Task: estimate the rev-vdW-DF2 result for the dissociation of adsorbed SiICH$_3$ to adsorbed CH$_3$ and SiI on Si-terminated TiSi(210) (lattice constants b < c < a).
Answer: C-Si distance in the transition state (breaking bond) 2.94 Å, magnitude of the transition state's imaginary frequency (rigid slab) 106 cm-1, net Bader charge on the adsorbate in the transition state -0.82 e and zero-point correction to the forward barrier -0.08 eV